First-principles data

## Sc2ZrNiCu2AlGa2 (Amm2)
r²SCAN results
average nearest-neighbor distance around Ga (CN = 12): 2.813 Å

## Ag8InGaSn2Sb4 (Fmm2)
GGA-PBEsol results
average nearest-neighbor distance around Ga (CN = 12): 3.142 Å

## Pd8Cd3Ga (P1)
r²SCAN results
average nearest-neighbor distance around Ga (CN = 12): 2.812 Å

## Sc6Mn3AlGa2C3 (C2/m)
r²SCAN results
average nearest-neighbor distance around Ga (CN = 12): 3.017 Å
average nearest-neighbor distance around Al (CN = 12): 3.020 Å

## Sc6Mn3Al2GaC3 (C2/m)
r²SCAN results
average nearest-neighbor distance around Ga (CN = 12): 3.016 Å
average nearest-neighbor distance around Al (CN = 12): 3.025 Å